Computed values

ωB97M-V//ωB97X-D3(BJ) gives the gas-phase dissociative electron attachment e⁻ + Cu(acac)(PF3) → Cu(PF3)⁻ + acac (acac: acetylacetonato) (remark: not checked against measurements) a thermochemical onset at 0 K of 3.19 eV.
PBE0-D3(BJ)//ωB97X-D3(BJ) predicts that the gas-phase dissociative ionization e⁻ + InMeF(dmp) → InMe(dmp)⁺ + F + 2 e⁻ (dmp: 3-dimethylaminopropyl) (remark: not checked against measurements) has a thermochemical onset at 0 K of 10.17 eV.
B2GP-PLYP-D3(BJ)//ωB97X-D3(BJ) predicts that the gas-phase dissociative ionization e⁻ + SiH2(NEt2)2 → SiH2(NEt2) + NEt2⁺ (rearranged) + 2 e⁻ (remark: not checked against measurements) has a thermochemical onset at 0 K of 9.00 eV.
PBE0-D3(BJ)//ωB97X-D3(BJ) predicts that the gas-phase ion-pair formation e⁻ + Mo(SiMe3)F5 → MoF5⁻ + SiMe3⁺ + e⁻ (remark: not checked against measurements; the neutral has a lower form) has a thermochemical onset at 0 K of 4.47 eV.